Q: What does r²SCAN+D3(BJ) give for BiSbO<sub>4</sub> (#88)?
A: The harmonic mean of the directional hole effective masses is 1.438 mₑ and the maximum phonon frequency at Γ (simulation cell) is 719.6 1/cm.

Task: estimate the DFT (PBEsol) result for Al<sub>2</sub>Cu (#47).
Answer: density of states N(E) averaged over approximately E<sub>F</sub> ± 0.2 eV 0.305 states/eV per atom

Task: estimate the r²SCAN+D3(BJ) result for Zr<sub>2</sub>Nb<sub>2</sub>CN (#10) (in the Zr<sub>2</sub>Mo<sub>2</sub>CN lattice).
Answer: density of states N(E) averaged over approximately E<sub>F</sub> ± 0.2 eV 0.514 states/eV per atom

Task: estimate the TPSS result for VZn<sub>3</sub> (#194) (remark: doubtful).
Answer: near-E<sub>F</sub> spin polarization 5.20 %

Q: What does DFT (r2SCAN) give for Zn<sub>3</sub>HgW<sub>2</sub>O<sub>8</sub> (#1) (-1.2% axial strain in the [001] direction)?
A: The softest optical mode frequency at q = 0 (negative if unstable) is 29.91 1/cm, the mean electronic dielectric constant ε<sub>∞</sub> is 6.347 and the polarization-averaged long-wavelength refractive index is 2.519.

Task: estimate the DFT (LDA) result for AgZn2AlTe4 (I-42m) (at 1.5 GPa).
Answer: volume 28 Å³/atom

Task: estimate the BEEF-vdW result for Nb<sub>3</sub>TiCN<sub>3</sub> (#99).
Answer: density of states N(E) averaged over approximately E<sub>F</sub> ± 0.2 eV 0.461 states/eV per atom

Task: estimate the DSH result for 15R-ZnS (uniaxial strain ∥ [1-100]: -4.5%, transverse dimensions constant).
Answer: theoretical band gap 4.1 eV
Experiment gives unstrained ZnS (sphalerite, F-43m) a band gap of 3.6 eV (at Γ).